[GGA-PBEsol] MgHf2In3 (P4/mmm), (110) surface, 4.4 Å film: vacuum work function = 4.0 eV
[vdW-DF3-opt1] HfVGe (100) surface (P4/nmm, tetragonal), 11.0 Å film: vacuum work function = 4.3 eV
[MS-B86bl] IrRh₂In₄, thin (101̄1)-oriented layer, about 8 Å thick (on the ordered crystal's own axes), with Al for the outermost In: vacuum work function = 4.1 eV
[SCAN] RbIrTe₂ (112̄0) surface (R3̄m, rhombohedral), 4.1 Å film (remark: doubtful): vacuum work function = 3.4 eV
[SOGGA] SrIrSi (001) surface (P2₁3, cubic), 12.9 Å film: vacuum work function = 2.9 eV
[HSE] AlCu, thin (010)-oriented layer, about 8 Å thick (on the ordered crystal's own axes): vacuum work function = 4.6 eV
[r2SCAN+rVV10] ZrNi₅B₂ (100) surface (Immm, orthorhombic), 8.4 Å film: vacuum work function = 4.5 eV
[r²SCAN] Ti₃MoCo₂, thin (101)-oriented layer, about 9 Å thick ({310} on the underlying cubic axes), with Rh for the outermost Co (remark: doubtful): vacuum work function = 4.0 eV
[r2SCAN+D4] Cu₂Al₃ (112̄0) surface (P3̄m1, trigonal), 6.1 Å film (remark: doubtful): vacuum work function = 4.7 eV
[optPBE-vdW] LaPdSb₂, thin (100)-oriented layer, about 9 Å thick, with Bi for the outermost Sb: vacuum work function = 3.9 eV
[rev-vdW-DF2] MoRu₃Si₂, thin (110)-oriented layer, about 8 Å thick (on the ordered crystal's own axes): vacuum work function = 5.1 eV
[GGA-PBEsol] PbSe₂ (100) surface (I4/mcm, tetragonal), 6.4 Å film: vacuum work function = 4.9 eV
[r²SCAN] TiW (010) surface (Cmme, orthorhombic), 9.1 Å film: vacuum work function = 4.6 eV
[HSE] VNiGa (110) surface (I4mm, tetragonal), 7.5 Å film: vacuum work function = 4.4 eV
[GGA-PBEsol] CaPtGe (100) surface (Imm2, orthorhombic), 6.5 Å film: vacuum work function = 3.8 eV
[r²SCAN] Ag₂Pd₃Sn (010) surface (C2/m, monoclinic), 4.2 Å film: vacuum work function = 4.6 eV
[optPBE-vdW] TaNb2W3 (P4/mmm), (110) surface, 4.5 Å film: vacuum work function = 4.6 eV
[HSEsol+SOC] MgAuCu₂ (100) surface (I4/mmm, tetragonal), 3.9 Å film: vacuum work function = 4.1 eV
[r2SCAN+D3(BJ)] ZrV₄Ru₅ (110) surface (P4/mmm, tetragonal), 4.2 Å film: vacuum work function = 4.5 eV
[GGA-PBEsol] Mg₄Pt₃ (0001) surface (R3̄m, rhombohedral), 21.2 Å film: vacuum work function = 3.3 eV
[HSE] Y2Ni2Se (R-3m), (10-11) surface, 13.4 Å film: vacuum work function = 2.7 eV
[r²SCAN] MnCo₂Ga₈ (110) surface (Cmmm, orthorhombic), 6.4 Å film (remark: doubtful): vacuum work function = 4.3 eV
[LDA] UIrSi3 (I4mm), (100) surface, 8.2 Å film: vacuum work function = 4.4 eV
[BEEF-vdW] full-Heusler ZrNi₂Sn (110) surface, 4.4 Å film: vacuum work function = 4.3 eV
[r²SCAN] Y₃Ni₂Zn (101) surface (P4/mmm, tetragonal), 12.9 Å film: vacuum work function = 3.5 eV
[HSEsol] BaPd₂Ga (112̄0) surface (P6₃/mmc, hexagonal), 8.8 Å film: vacuum work function = 3.1 eV
[GGA-PBEsol] Zr2MoGe2 (P4/mbm), (100) surface, 13.6 Å film: vacuum work function = 4.0 eV
[GAM] ScHfAu4, (010) film, about 9 Å thick ({100} on the underlying tetragonal axes), with Hg for the outermost Au: vacuum work function = 3.9 eV
[vdW-DF2] Zr₂ZnIn (110) surface (Pmmm, orthorhombic), 7.4 Å film: vacuum work function = 4.4 eV
[r2SCAN+SOC] VAu₃ (101) surface (P4/nmm, tetragonal), 9.1 Å film: vacuum work function = 4.8 eV
[r2SCAN+SOC] Li₂MgIn (110) surface (Fm3̄m, cubic), 14.1 Å film: vacuum work function = 3.8 eV
[GGA-PBEsol] LaIr₂GaGe (100) surface (P4/nmm, tetragonal), 8.4 Å film: vacuum work function = 3.9 eV